Simulation summary

Q: What does r2SCAN ΔSCF on r2SCAN+rVV10 geometries give for a surface Hf atom (bonded to 6 O, and to N of the adsorbate; 1.9 Å below the adsorbate-free surface's top heavy atom) beside intact adsorbed NF3 on OH-terminated m-HfO₂(-111) (terminal OH: 2.3 nm⁻², bridging OH: 2.3 nm⁻²) (coverage 0.76 per nm²) (remark: its lab check passed, but had no case like this; its calibration, in a metal, may not carry over; at best metastable, as a reacted form is lower; less sure for a transition metal in a compound)?
A: The BE(Hf 4f7/2) relative to E_vac of the surface prior to adsorption (single-line experimental calibration) is 21.52 eV.